Q: What does r²SCAN give for AgPd$_{2}$Sr$_{2}$ in Immm?
A: The mean Bader basin volume (Sr) is 19.9 Å³, the mean Bader basin volume (Pd) is 27.5 Å³ and the mean Bader basin volume (Ag) is 27.1 Å³.

Q: What does HSE give for V$_{2}$NiTe$_{6}$ in C2/m?
A: The sizes of the largest moments within atomic spheres (V) is 1.39 μB and the sizes of the largest moments within atomic spheres (Te) is 0.14 μB.

Task: estimate the HSE result for neptunium pentachloride in I4/m.
Answer: calculated least direct gap 2.85 eV

Q: What does r²SCAN give for Pd$_{2}$VNb in P4/mmm?
A: The mean Bader basin volume (Nb) is 14.3 Å³, the mean Bader basin volume (V) is 11.1 Å³ and the mean Bader basin volume (Pd) is 17.6 Å³.

Task: estimate the r²SCAN result for AlLi$_{2}$H$_{5}$ in Cmcm.
Answer: field gradient Vzz (Li) 0.054 ×10²¹ V/m², field gradient's asymmetry (Li) 0.05, quadrupole coupling size (Li) 0.052 MHz, highest NQR line (Li) 0.026 MHz, field gradient Vzz (Al) 2.34 ×10²¹ V/m² and field gradient's asymmetry (Al) 0.34

Q: What does r²SCAN give for SrYIn6 in P4/mmm?
A: The width of hyperbolic range is 0.00 eV and the mean interband ε2 from 800 to 2500 nm is 52.

Task: estimate the r²SCAN result for SrRuIrSi2 in I-4m2.
Answer: reflectance (450 nm) 35 %, reflectance (550 nm) 44 %, reflectance (633 nm) 44 % and reflectance (650 nm) 44 %

Q: What does r²SCAN+rVV10 give for Mg$_{2}$BaP$_{2}$ in P$\bar{3}$m1?
A: The mean Bader basin volume (Ba) is 27.3 Å³, the mean Bader basin volume (Mg) is 6.8 Å³ and the mean Bader basin volume (P) is 41.8 Å³.

Task: estimate the r²SCAN+rVV10 result for LaBr$_{2}$Cl in P2$_{1}$/m.
Answer: elastic constant (C44) 27.3 GPa, elastic constant (C55) 14.1 GPa, elastic constant (C66) 26.7 GPa, elastic constant (C15) 1.8 GPa, elastic constant (C25) 2.0 GPa and elastic constant (C35) 2.0 GPa

Task: estimate the r²SCAN result for Mg8Ag6Al in R-3.
Answer: resistivity times mean free path along worst axis 14.9 ×10⁻¹⁶ Ω m²

Q: What does r²SCAN+U give for MnBaKO$_{4}$ in Pnma?
A: The quadrupole coupling size (Ba) is 58.9 MHz, the highest NQR line (Ba) is 32.0 MHz, the field gradient Vzz (Mn) is 0.49 ×10²¹ V/m², the field gradient's asymmetry (Mn) is 0.97, the quadrupole coupling size (Mn) is 3.95 MHz and the highest NQR line (Mn) is 1.05 MHz.

Task: estimate the r²SCAN shifted to the HSE06 gap result for Ba2RuO5(OH) in Cm.
Answer: calculated onset above band gap 0.00 eV, onset of direct absorption at 10 per μm 2.29 eV, direct absorption at 589 nm 1.3 per μm and efficiency of an ideal solar cell 0.5 μm thick by direct absorption 29.8 %

Task: estimate the r²SCAN result for RhSrF$_{6}$ in P$\bar{1}$.
Answer: nearest neighbours (Rh–F) 1.90 Å and nearest neighbours (Sr–F) 2.64 Å

Task: estimate the r²SCAN+rVV10 result for C14H18N2O3S in P-1.
Answer: hole mass (at 3° from [111]) 10 m_e

Q: What does r²SCAN+SOC give for Ir$_{5}$Co in Amm2?
A: The magnetic anisotropy constant is 2.62 MJ/m³ and the magnetic anisotropy energy is 1.4 meV per magnetic atom.

Task: estimate the r²SCAN shifted to the HSE06 gap result for NpAc$_{3}$P$_{2}$N$_{8}$ in P$\bar{3}$m1.
Answer: refractive index at 589 nm (across c) 2.88 and refractive index at 589 nm (along c) 2.76